Relaxed structures from a DFT study of Co substituting for Ti at the coincidence interface of C54 TiSi2(001) with Ta-terminated WC-type TaN(0001)

They can include metastable forms and reference structures, such as a clean host or a free molecule. Learned potentials proposed many of the starting structures, and made any amorphous part.

A slab (CoN57Si84Ta76Ti41, net moment 0.6 μB), relaxed in r2SCAN with the first 59 atoms held:
259
Lattice="11.873 4.1324 0 2.3153 12.3972 0 0 0 34.83" pbc="T T F"
N 11.844 4.145 13.745
N 8.96 4.377 13.738
N 6.085 4.59 13.733
N 10.556 6.762 13.746
N 7.686 6.989 13.722
N 4.837 7.207 13.717
N 1.982 7.398 13.747
N 12.201 9.172 13.735
N 6.466 9.595 13.705
N 3.54 9.807 13.711
N 9.671 14.342 13.713
N 4.454 2.196 13.775
N 1.575 2.393 13.783
N 3.201 4.788 13.755
N 9.325 9.377 13.777
N 10.945 11.767 13.788
N 8.063 11.978 13.762
N 5.159 12.203 13.761
N 12.563 14.166 13.763
Ta 7.452 3.585 15.12
Ta 4.952 8.907 15.101
Ta 4.6 3.892 15.247
Ta 1.677 4.059 15.21
Ta 11.893 5.793 15.221
Ta 8.993 6.063 15.205
Ta 6.201 6.26 15.228
Ta 3.402 6.442 15.21
Ta 10.73 8.451 15.205
Ta 7.803 8.623 15.22
Ta 2.095 9.028 15.248
Ta 12.369 10.837 15.216
Ta 6.556 11.261 15.179
Ta 3.634 11.432 15.209
Ta 11.091 13.462 15.218
Ta 8.157 13.649 15.183
Ta 2.965 1.464 15.34
Ta 9.436 11.041 15.331
Ta 12.641 15.888 15.252
Si 10.111 5.504 17.448
Si 2.297 7.098 17.423
Si 11.968 9.564 17.449
Si 7.32 9.838 17.435
Si 5.025 10.939 17.399
Si 9.688 13.972 17.405
Si 5.088 2.686 17.46
Si 5.08 5.472 17.479
Si 7.348 7.04 17.46
Si 12.4 7.008 17.458
Ti 7.539 4.386 17.619
Ti 4.884 8.118 17.614
Si 2.646 9.87 17.597
Si 12.076 15.005 17.581
Ti 2.792 4.176 17.679
Ti 9.619 8.371 17.657
Ti 11.904 12.332 17.666
Ti 2.766 12.532 17.655
Ti 7.364 12.45 17.655
Si 2.771 1.491 17.88
Si 9.625 11.016 17.877
Ta 2.973 1.469 6.51
Ta 7.47 3.642 6.503
Ta 4.588 3.86 6.506
Ta 1.707 4.078 6.509
Ta 11.966 5.819 6.509
Ta 9.086 6.036 6.503
Ta 6.204 6.253 6.5
Ta 3.323 6.47 6.504
Ta 10.701 8.429 6.508
Ta 7.821 8.647 6.503
Ta 4.939 8.864 6.5
Ta 2.058 9.081 6.504
Ta 12.316 10.82 6.508
Ta 9.436 11.039 6.509
Ta 6.555 11.258 6.505
Ta 3.674 11.475 6.505
Ta 11.05 13.43 6.507
Ta 8.169 13.648 6.508
Ta 12.666 15.823 6.505
N 4.471 2.192 7.983
N 1.591 2.411 7.985
N 11.849 4.152 7.981
N 8.969 4.368 7.977
N 6.086 4.585 7.976
N 3.206 4.802 7.981
N 10.585 6.762 7.981
N 7.704 6.979 7.975
N 4.822 7.195 7.973
N 1.941 7.413 7.979
N 12.2 9.153 7.983
N 9.32 9.373 7.98
N 6.439 9.59 7.975
N 3.556 9.807 7.976
N 10.934 11.763 7.983
N 8.055 11.981 7.981
N 5.172 12.2 7.981
N 12.549 14.155 7.979
N 9.668 14.371 7.979
Ta 2.971 1.469 9.411
Ta 7.468 3.642 9.397
Ta 4.586 3.859 9.404
Ta 1.707 4.077 9.408
Ta 11.964 5.819 9.407
Ta 9.084 6.036 9.399
Ta 6.204 6.253 9.394
Ta 3.322 6.469 9.399
Ta 10.7 8.429 9.405
Ta 7.821 8.647 9.398
Ta 4.939 8.864 9.391
Ta 2.058 9.08 9.4
Ta 12.316 10.82 9.406
Ta 9.436 11.039 9.409
Ta 6.554 11.258 9.401
Ta 3.672 11.475 9.401
Ta 11.05 13.429 9.404
Ta 8.168 13.647 9.404
Ta 12.665 15.823 9.402
N 4.823 7.195 10.845
N 6.442 9.592 10.846
N 3.554 9.808 10.849
N 4.466 2.191 10.867
N 1.59 2.409 10.869
N 11.846 4.152 10.86
N 8.968 4.368 10.852
N 6.084 4.584 10.852
N 3.205 4.799 10.859
N 10.582 6.762 10.859
N 7.703 6.98 10.851
N 1.944 7.412 10.858
N 12.2 9.154 10.862
N 9.322 9.376 10.861
N 10.935 11.761 10.864
N 8.057 11.98 10.861
N 5.171 12.204 10.863
N 12.551 14.155 10.859
N 9.668 14.368 10.854
Ta 2.965 1.468 12.334
Ta 7.467 3.639 12.29
Ta 4.583 3.855 12.313
Ta 1.704 4.075 12.317
Ta 11.957 5.819 12.316
Ta 9.081 6.037 12.303
Ta 6.2 6.252 12.294
Ta 3.327 6.465 12.303
Ta 10.699 8.433 12.312
Ta 7.825 8.654 12.299
Ta 4.942 8.866 12.28
Ta 2.059 9.081 12.307
Ta 12.321 10.821 12.314
Ta 9.443 11.039 12.332
Ta 6.557 11.261 12.303
Ta 3.67 11.477 12.304
Ta 11.054 13.424 12.311
Ta 8.168 13.643 12.307
Ta 12.662 15.821 12.311
Ti 3.79 6.247 19.625
Ti 8.614 6.26 19.617
Si 8.684 3.512 19.708
Si 6.184 4.848 19.691
Si 10.967 4.841 19.718
Si 1.401 4.876 19.695
Si 11.003 7.628 19.686
Si 6.229 7.654 19.694
Si 3.723 8.986 19.707
Ti 6.157 10.376 19.691
Si 13.293 11.802 19.725
Ti 8.565 14.523 19.712
Ti 1.461 2.149 19.802
Si 3.92 3.481 19.783
Si 8.485 9.024 19.774
Ti 10.942 10.354 19.804
Si 3.86 11.779 19.78
Si 8.531 11.792 19.83
Si 6.198 13.113 19.831
Si 10.864 13.124 19.807
Ti 13.299 14.518 19.774
Si 3.784 4.88 21.85
Si 8.545 4.882 21.827
Ti 6.201 6.247 21.845
Si 3.847 7.63 21.832
Si 8.611 7.628 21.843
Si 6.136 8.97 21.841
Si 1.441 0.72 21.886
Ti 3.848 2.129 21.921
Si 1.501 3.548 21.905
Si 6.273 3.529 21.868
Ti 1.436 6.249 21.867
Ti 10.966 6.245 21.869
Si 10.897 8.948 21.906
Ti 3.79 10.374 21.871
Ti 8.557 10.369 21.918
Si 6.202 11.741 21.883
Si 10.952 11.776 21.9
Si 13.27 13.123 21.884
Si 8.528 13.156 21.905
Ti 10.924 14.549 21.89
Si 13.335 15.914 21.88
Si 0.334 1.458 24.016
Si 2.594 2.808 24.042
Si 7.373 2.804 24.032
Ti 5.021 4.186 23.993
Ti 9.775 4.184 23.971
Si 2.661 5.566 24.025
Si 7.433 5.575 24.006
Si 4.963 6.909 23.968
Si 9.731 6.931 24
Ti 2.632 8.323 24.003
Ti 7.365 8.305 23.991
Ti 12.126 8.297 24.038
Si 5.022 9.707 23.955
Si 12.09 11.043 23.991
Si 2.563 11.068 24.034
Si 7.336 11.069 23.997
Ti 9.735 12.446 24.019
Ti 4.996 12.481 23.98
Si 12.161 13.846 23.988
Si 7.4 13.85 24.001
Si 9.784 9.693 24.059
Co 0.301 0.105 25.905
Si 2.748 1.451 26.145
Si 5.094 2.785 26.135
Si 9.822 5.539 26.08
Si 5.017 5.586 26.113
Ti 4.977 8.325 26.097
Si 7.316 9.736 26.12
Si 12.07 9.722 26.148
Si 4.891 11.082 26.053
Ti 12.1 12.43 26.106
Ti 7.332 12.464 26.118
Si 12.153 15.168 26.119
Ti 2.648 4.19 26.239
Ti 7.476 4.194 26.224
Si 2.545 6.941 26.155
Si 7.326 6.942 26.165
Si 12.172 6.949 26.153
Ti 9.715 8.287 26.232
Si 2.646 9.634 26.15
Si 9.649 11.069 26.175
Si 9.832 13.832 26.159
Si 11.161 4.839 28.083
Si 3.712 12.017 28.06
Ti 1.578 2.231 28.246
Ti 3.704 6.108 28.245
Ti 8.681 6.202 28.186
Ti 5.923 10.394 28.201
Si 4.1 3.334 28.281
Si 8.924 3.457 28.279
Si 1.17 4.972 28.285
Si 6.051 4.99 28.253
Si 11.112 7.488 28.286
Si 6.136 7.639 28.323
Si 8.278 9.136 28.27
Ti 10.84 10.467 28.276
Si 13.285 11.862 28.326
Si 6.165 13.083 28.329
Si 11.106 13.229 28.314
Ti 8.655 14.44 28.269
Ti 13.486 14.532 28.254
Si 3.794 8.721 28.363
Si 8.343 11.725 28.359

A slab (CoN57Si84Ta76Ti41, net moment 1 μB), relaxed in r2SCAN with the first 59 atoms held:
259
Lattice="11.873 4.1324 0 2.3153 12.3972 0 0 0 34.83" pbc="T T F"
N 11.844 4.145 13.745
N 8.96 4.377 13.738
N 6.085 4.59 13.733
N 10.556 6.762 13.746
N 7.686 6.989 13.722
N 4.837 7.207 13.717
N 1.982 7.398 13.747
N 12.201 9.172 13.735
N 6.466 9.595 13.705
N 3.54 9.807 13.711
N 9.671 14.342 13.713
N 4.454 2.196 13.775
N 1.575 2.393 13.783
N 3.201 4.788 13.755
N 9.325 9.377 13.777
N 10.945 11.767 13.788
N 8.063 11.978 13.762
N 5.159 12.203 13.761
N 12.563 14.166 13.763
Ta 7.452 3.585 15.12
Ta 4.952 8.907 15.101
Ta 4.6 3.892 15.247
Ta 1.677 4.059 15.21
Ta 11.893 5.793 15.221
Ta 8.993 6.063 15.205
Ta 6.201 6.26 15.228
Ta 3.402 6.442 15.21
Ta 10.73 8.451 15.205
Ta 7.803 8.623 15.22
Ta 2.095 9.028 15.248
Ta 12.369 10.837 15.216
Ta 6.556 11.261 15.179
Ta 3.634 11.432 15.209
Ta 11.091 13.462 15.218
Ta 8.157 13.649 15.183
Ta 2.965 1.464 15.34
Ta 9.436 11.041 15.331
Ta 12.641 15.888 15.252
Si 10.111 5.504 17.448
Si 2.297 7.098 17.423
Si 11.968 9.564 17.449
Si 7.32 9.838 17.435
Si 5.025 10.939 17.399
Si 9.688 13.972 17.405
Si 5.088 2.686 17.46
Si 5.08 5.472 17.479
Si 7.348 7.04 17.46
Si 12.4 7.008 17.458
Ti 7.539 4.386 17.619
Ti 4.884 8.118 17.614
Si 2.646 9.87 17.597
Si 12.076 15.005 17.581
Ti 2.792 4.176 17.679
Ti 9.619 8.371 17.657
Ti 11.904 12.332 17.666
Ti 2.766 12.532 17.655
Ti 7.364 12.45 17.655
Si 2.771 1.491 17.88
Si 9.625 11.016 17.877
Ta 2.973 1.469 6.51
Ta 7.47 3.642 6.503
Ta 4.588 3.86 6.506
Ta 1.707 4.078 6.509
Ta 11.966 5.819 6.509
Ta 9.086 6.036 6.503
Ta 6.204 6.253 6.5
Ta 3.323 6.47 6.504
Ta 10.701 8.429 6.508
Ta 7.821 8.647 6.503
Ta 4.939 8.864 6.5
Ta 2.058 9.081 6.504
Ta 12.316 10.82 6.508
Ta 9.436 11.039 6.509
Ta 6.555 11.258 6.505
Ta 3.674 11.475 6.505
Ta 11.05 13.43 6.507
Ta 8.169 13.648 6.508
Ta 12.666 15.823 6.505
N 4.471 2.192 7.983
N 1.591 2.411 7.985
N 11.849 4.152 7.981
N 8.969 4.368 7.977
N 6.086 4.585 7.976
N 3.206 4.802 7.981
N 10.585 6.762 7.981
N 7.704 6.979 7.975
N 4.822 7.195 7.973
N 1.941 7.413 7.979
N 12.2 9.153 7.983
N 9.32 9.373 7.98
N 6.439 9.59 7.975
N 3.556 9.807 7.976
N 10.934 11.763 7.983
N 8.055 11.981 7.981
N 5.172 12.2 7.981
N 12.549 14.155 7.979
N 9.668 14.371 7.98
Ta 2.971 1.469 9.411
Ta 7.468 3.642 9.397
Ta 4.586 3.858 9.404
Ta 1.707 4.077 9.408
Ta 11.964 5.819 9.407
Ta 9.084 6.036 9.399
Ta 6.204 6.253 9.394
Ta 3.322 6.469 9.399
Ta 10.7 8.429 9.405
Ta 7.821 8.647 9.398
Ta 4.939 8.864 9.391
Ta 2.058 9.08 9.4
Ta 12.316 10.82 9.406
Ta 9.436 11.039 9.409
Ta 6.554 11.258 9.401
Ta 3.672 11.475 9.401
Ta 11.05 13.429 9.404
Ta 8.168 13.647 9.404
Ta 12.665 15.823 9.402
N 4.823 7.195 10.845
N 6.442 9.592 10.846
N 3.554 9.808 10.849
N 4.466 2.191 10.867
N 1.59 2.409 10.869
N 11.846 4.152 10.86
N 8.968 4.368 10.852
N 6.084 4.584 10.852
N 3.205 4.799 10.859
N 10.582 6.762 10.859
N 7.703 6.98 10.851
N 1.944 7.412 10.858
N 12.2 9.154 10.862
N 9.322 9.376 10.861
N 10.935 11.761 10.864
N 8.057 11.98 10.861
N 5.171 12.204 10.863
N 12.551 14.155 10.859
N 9.668 14.368 10.854
Ta 2.965 1.468 12.334
Ta 7.467 3.639 12.29
Ta 4.583 3.855 12.313
Ta 1.704 4.075 12.317
Ta 11.957 5.819 12.316
Ta 9.081 6.037 12.303
Ta 6.201 6.252 12.294
Ta 3.327 6.465 12.303
Ta 10.699 8.433 12.312
Ta 7.825 8.654 12.299
Ta 4.942 8.866 12.28
Ta 2.059 9.081 12.307
Ta 12.321 10.821 12.314
Ta 9.442 11.039 12.332
Ta 6.557 11.261 12.303
Ta 3.67 11.477 12.304
Ta 11.054 13.424 12.311
Ta 8.168 13.643 12.307
Ta 12.662 15.82 12.311
Ti 3.791 6.248 19.631
Ti 8.616 6.258 19.603
Si 8.684 3.511 19.701
Si 6.187 4.85 19.691
Si 10.97 4.83 19.714
Si 1.407 4.873 19.697
Si 11 7.626 19.669
Si 6.226 7.659 19.695
Si 3.72 8.985 19.716
Ti 6.154 10.382 19.7
Si 13.293 11.804 19.727
Ti 8.563 14.523 19.718
Ti 1.458 2.139 19.804
Si 3.914 3.478 19.794
Si 8.488 9.035 19.764
Ti 10.946 10.357 19.792
Si 3.855 11.773 19.803
Si 8.535 11.802 19.832
Si 6.185 13.105 19.841
Si 10.861 13.122 19.801
Ti 13.297 14.514 19.77
Si 8.548 4.883 21.799
Ti 10.98 6.245 21.841
Ti 6.188 6.253 21.842
Si 3.847 7.626 21.849
Si 8.599 7.626 21.805
Si 1.461 0.719 21.909
Ti 3.854 2.123 21.937
Si 1.513 3.541 21.899
Si 6.263 3.533 21.874
Si 3.788 4.876 21.867
Ti 1.44 6.251 21.865
Si 6.108 8.975 21.853
Si 10.909 8.955 21.872
Ti 3.795 10.357 21.904
Ti 8.532 10.377 21.908
Si 6.2 11.746 21.924
Si 10.942 11.777 21.89
Si 13.267 13.123 21.884
Si 8.503 13.155 21.925
Ti 10.917 14.546 21.877
Si 13.334 15.901 21.872
Ti 9.759 4.177 23.942
Si 9.725 6.93 23.92
Ti 7.392 8.339 23.947
Si 0.31 1.44 24.011
Si 2.603 2.811 24.04
Si 7.364 2.785 24.01
Ti 5.025 4.182 24.021
Si 2.673 5.584 24.026
Si 7.411 5.559 23.965
Si 4.98 6.938 24.026
Ti 2.616 8.312 24.006
Ti 12.126 8.311 24.002
Si 5.031 9.676 24.048
Si 9.797 9.713 23.965
Si 2.574 11.081 24.023
Si 12.103 11.063 23.984
Ti 4.976 12.44 24.039
Ti 9.743 12.451 24.022
Si 12.142 13.863 23.981
Si 7.32 11.054 24.055
Si 7.377 13.829 24.074
Si 9.847 5.57 25.998
Si 7.433 6.965 25.997
Ti 9.783 8.318 26.047
Ti 7.348 4.193 26.143
Si 4.95 5.565 26.135
Si 2.634 9.725 26.135
Si 12.137 9.722 26.118
Si 9.714 11.011 26.128
Ti 12.135 12.46 26.089
Si 12.034 15.253 26.133
Si 2.636 1.447 26.152
Si 5.011 2.804 26.221
Ti 2.641 4.187 26.218
Si 2.561 6.962 26.177
Si 12.085 6.958 26.154
Si 7.449 9.656 26.191
Si 4.988 11.029 26.178
Ti 7.362 12.442 26.249
Ti 2.592 12.457 26.206
Si 9.788 13.81 26.158
Ti 5.013 8.293 26.267
Co 8.679 6.253 27.739
Si 6.403 6.123 27.975
Si 1.291 4.915 28.228
Si 10.714 5.003 28.245
Ti 13.203 14.596 28.241
Ti 1.339 2.11 28.256
Si 8.636 3.762 28.274
Ti 3.785 6.268 28.3
Si 10.748 7.484 28.278
Si 8.434 8.557 28.286
Si 3.523 9.063 28.322
Ti 10.86 10.226 28.268
Ti 6.313 10.427 28.295
Si 3.986 11.713 28.293
Si 13.214 11.737 28.314
Si 8.809 11.791 28.281
Si 11.006 12.984 28.327
Si 5.986 13.385 28.282
Ti 8.663 14.479 28.266
Si 4.104 3.545 28.362
Si 5.547 8.122 29.002

A slab (N57Si84Ta76Ti42), relaxed in r2SCAN with the first 59 atoms held:
259
Lattice="11.873 4.1324 0 2.3153 12.3972 0 0 0 34.83" pbc="T T F"
N 11.844 4.145 13.745
N 8.96 4.377 13.738
N 6.085 4.59 13.733
N 10.556 6.762 13.746
N 7.686 6.989 13.722
N 4.837 7.207 13.717
N 1.982 7.398 13.747
N 12.201 9.172 13.735
N 6.466 9.595 13.705
N 3.54 9.807 13.711
N 9.671 14.342 13.713
N 4.454 2.196 13.775
N 1.575 2.393 13.783
N 3.201 4.788 13.755
N 9.325 9.377 13.777
N 10.945 11.767 13.788
N 8.063 11.978 13.762
N 5.159 12.203 13.761
N 12.563 14.166 13.763
Ta 7.452 3.585 15.12
Ta 4.952 8.907 15.101
Ta 4.6 3.892 15.247
Ta 1.677 4.059 15.21
Ta 11.893 5.793 15.221
Ta 8.993 6.063 15.205
Ta 6.201 6.26 15.228
Ta 3.402 6.442 15.21
Ta 10.73 8.451 15.205
Ta 7.803 8.623 15.22
Ta 2.095 9.028 15.248
Ta 12.369 10.837 15.216
Ta 6.556 11.261 15.179
Ta 3.634 11.432 15.209
Ta 11.091 13.462 15.218
Ta 8.157 13.649 15.183
Ta 2.965 1.464 15.34
Ta 9.436 11.041 15.331
Ta 12.641 15.888 15.252
Si 10.111 5.504 17.448
Si 2.297 7.098 17.423
Si 11.968 9.564 17.449
Si 7.32 9.838 17.435
Si 5.025 10.939 17.399
Si 9.688 13.972 17.405
Si 5.088 2.686 17.46
Si 5.08 5.472 17.479
Si 7.348 7.04 17.46
Si 12.4 7.008 17.458
Ti 7.539 4.386 17.619
Ti 4.884 8.118 17.614
Si 2.646 9.87 17.597
Si 12.076 15.005 17.581
Ti 2.792 4.176 17.679
Ti 9.619 8.371 17.657
Ti 11.904 12.332 17.666
Ti 2.766 12.532 17.655
Ti 7.364 12.45 17.655
Si 2.771 1.491 17.88
Si 9.625 11.016 17.877
Ta 2.973 1.469 6.51
Ta 7.47 3.642 6.503
Ta 4.588 3.86 6.507
Ta 1.707 4.078 6.51
Ta 11.966 5.819 6.509
Ta 9.086 6.036 6.504
Ta 6.204 6.253 6.501
Ta 3.323 6.47 6.504
Ta 10.701 8.429 6.508
Ta 7.821 8.647 6.503
Ta 4.939 8.864 6.5
Ta 2.058 9.081 6.504
Ta 12.316 10.82 6.508
Ta 9.436 11.039 6.509
Ta 6.555 11.258 6.506
Ta 3.674 11.475 6.506
Ta 11.05 13.43 6.507
Ta 8.169 13.648 6.508
Ta 12.666 15.823 6.506
N 4.471 2.192 7.983
N 1.591 2.411 7.985
N 11.849 4.152 7.981
N 8.969 4.368 7.977
N 6.086 4.585 7.976
N 3.206 4.802 7.981
N 10.585 6.762 7.981
N 7.704 6.979 7.975
N 4.822 7.195 7.974
N 1.941 7.413 7.979
N 12.2 9.153 7.983
N 9.32 9.373 7.981
N 6.439 9.59 7.975
N 3.556 9.807 7.976
N 10.934 11.763 7.983
N 8.055 11.981 7.982
N 5.172 12.2 7.981
N 12.549 14.155 7.979
N 9.668 14.371 7.98
Ta 2.971 1.469 9.411
Ta 7.468 3.642 9.397
Ta 4.586 3.858 9.404
Ta 1.707 4.077 9.408
Ta 11.964 5.819 9.407
Ta 9.084 6.036 9.399
Ta 6.204 6.253 9.395
Ta 3.322 6.469 9.399
Ta 10.7 8.429 9.405
Ta 7.821 8.647 9.398
Ta 4.939 8.864 9.392
Ta 2.058 9.08 9.4
Ta 12.316 10.82 9.406
Ta 9.436 11.039 9.409
Ta 6.554 11.258 9.401
Ta 3.672 11.475 9.402
Ta 11.05 13.429 9.404
Ta 8.168 13.647 9.404
Ta 12.665 15.823 9.402
N 4.823 7.195 10.845
N 6.442 9.592 10.847
N 3.555 9.808 10.849
N 4.466 2.191 10.867
N 1.59 2.409 10.869
N 11.846 4.152 10.86
N 8.968 4.368 10.852
N 6.084 4.584 10.852
N 3.205 4.799 10.859
N 10.582 6.762 10.859
N 7.703 6.98 10.851
N 1.944 7.412 10.858
N 12.2 9.154 10.862
N 9.322 9.376 10.861
N 10.935 11.761 10.865
N 8.057 11.98 10.861
N 5.171 12.204 10.863
N 12.551 14.155 10.859
N 9.668 14.368 10.854
Ta 2.965 1.468 12.334
Ta 7.467 3.639 12.291
Ta 4.583 3.855 12.313
Ta 1.704 4.075 12.317
Ta 11.957 5.819 12.316
Ta 9.082 6.037 12.303
Ta 6.201 6.252 12.294
Ta 3.327 6.464 12.304
Ta 10.699 8.433 12.312
Ta 7.825 8.654 12.299
Ta 4.942 8.866 12.281
Ta 2.059 9.081 12.308
Ta 12.321 10.821 12.314
Ta 9.443 11.039 12.332
Ta 6.557 11.261 12.303
Ta 3.67 11.477 12.304
Ta 11.054 13.424 12.311
Ta 8.168 13.643 12.307
Ta 12.662 15.821 12.311
Ti 3.792 6.249 19.624
Ti 8.615 6.257 19.616
Si 8.683 3.513 19.706
Si 10.969 4.831 19.713
Si 1.407 4.875 19.689
Si 6.185 4.852 19.693
Si 10.998 7.624 19.668
Si 6.229 7.655 19.7
Si 3.723 8.987 19.712
Ti 6.155 10.376 19.706
Si 13.294 11.805 19.719
Ti 8.562 14.523 19.718
Ti 1.458 2.141 19.8
Si 3.915 3.477 19.786
Si 8.489 9.031 19.773
Ti 10.946 10.357 19.791
Si 3.853 11.772 19.797
Si 8.533 11.796 19.832
Si 6.187 13.101 19.837
Si 10.863 13.127 19.8
Ti 13.297 14.517 19.768
Si 8.543 4.88 21.823
Ti 10.972 6.248 21.839
Si 3.857 7.622 21.837
Si 8.602 7.63 21.834
Si 1.458 0.721 21.897
Ti 3.854 2.123 21.925
Si 1.506 3.546 21.888
Si 6.266 3.535 21.872
Si 3.791 4.875 21.852
Ti 6.197 6.25 21.857
Ti 1.436 6.254 21.852
Si 6.124 8.968 21.868
Si 10.902 8.955 21.874
Ti 3.801 10.356 21.895
Ti 8.536 10.378 21.916
Si 6.205 11.743 21.923
Si 10.937 11.776 21.885
Si 13.269 13.125 21.869
Si 8.501 13.152 21.919
Ti 10.909 14.545 21.883
Si 13.322 15.908 21.87
Si 9.734 6.914 23.947
Si 0.303 1.447 23.987
Si 2.604 2.81 24.013
Si 7.359 2.806 24.027
Ti 5.019 4.184 24.007
Ti 9.769 4.19 23.972
Si 2.67 5.586 23.992
Si 7.404 5.562 24.016
Si 4.989 6.947 24.024
Ti 2.622 8.307 23.979
Ti 7.392 8.329 23.996
Ti 12.131 8.316 23.999
Si 5.039 9.683 24.045
Si 9.793 9.698 23.981
Si 2.575 11.068 23.987
Si 12.095 11.06 23.969
Ti 4.972 12.443 24.021
Ti 9.738 12.453 24.01
Si 12.136 13.842 23.964
Si 7.326 11.055 24.069
Si 7.381 13.838 24.059
Si 2.621 1.458 26.126
Si 4.879 5.561 26.094
Si 9.795 5.559 26.088
Si 12.086 6.947 26.129
Si 2.571 6.956 26.133
Si 7.487 6.951 26.079
Ti 9.758 8.307 26.088
Si 2.659 9.703 26.093
Si 12.151 9.719 26.118
Si 9.737 11.028 26.113
Ti 2.592 12.441 26.138
Ti 12.119 12.462 26.084
Si 9.75 13.822 26.149
Si 12.053 15.2 26.093
Si 4.979 2.822 26.206
Ti 2.62 4.188 26.169
Ti 7.365 4.186 26.206
Si 7.442 9.684 26.234
Si 4.97 11.05 26.164
Ti 7.349 12.461 26.238
Ti 5.029 8.304 26.261
Si 6.249 6.117 27.937
Ti 1.343 2.125 28.241
Si 8.671 3.388 28.229
Si 10.828 4.807 28.202
Si 1.305 4.855 28.233
Si 8.745 11.647 28.244
Si 10.915 13.112 28.232
Ti 13.264 14.515 28.197
Si 4.004 3.557 28.331
Ti 3.71 6.266 28.303
Ti 8.74 6.295 28.263
Si 10.96 7.784 28.261
Si 3.537 9.028 28.288
Ti 10.993 10.435 28.283
Ti 6.227 10.477 28.305
Si 3.888 11.748 28.264
Si 13.28 11.789 28.253
Si 5.931 13.355 28.27
Ti 8.5 14.356 28.27
Si 8.665 8.972 28.357
Si 5.544 8.111 29.021
